crystal & symmetry & case & theory & cell volume per atom [Å^3/atom] \\
\hline
HfO4Zr & No. 7 & under uniaxial strain of +1% in the [010] direction & MACE-MPA-0 (machine-learned potential) & 12 \\